First-principles data

compound & space group & theory & remark & εs & experimental value \\
\hline
Cu3TaSeS3 & No. 160 & r2SCAN & - & 6.3 & - \\
ordered Sn0.5Si0.5O2 & No. 5 & PBE & - & 5.2 & - \\
ordered Ga0.5Al0.5N & No. 160 & PBEsol & - & 9.4 & - \\
CaMg3Cl8 & No. 12 & PBE+D3(BJ) & - & 5.6 & - \\
Na2TaNbS6 & No. 146 & PBE & doubtful & 39.7 & - \\
YGaAlN3 & Cc & PBE & - & 13.5 & - \\
LiF & - & r2SCAN & - & 8.5 & static permittivity = 9 (298 K, dc) \\
rock-salt LiCl & Fm-3m & r2SCAN & - & 12.2 & static permittivity = 11.05 (298 K, at 2 MHz) \\
AlB3P4 & No. 215 & PBEsol & doubtful & 10.4 & - \\
AlInGa2O6 & No. 146 & PBEsol & - & 14.0 & - \\
Al3P2As & No. 44 & LDA & - & 10.8 & - \\
ordered Si0.25Ge0.75O2 & No. 5 & PBEsol & - & 5.3 & - \\
Sr2H2BrCl & No. 99 & PBE & - & 10.1 & - \\
ordered Sn0.5Ge2.5N4 & No. 6 & PBEsol & - & 11.9 & - \\
Zn4Te2SeS & No. 111 & PBEsol & doubtful & 11.1 & - \\
LuAlO3 & No. 140 & PBE & - & 48.2 & LuAlO3 (hexagonal): static permittivity = 10 (film, accumulation capacitance) \\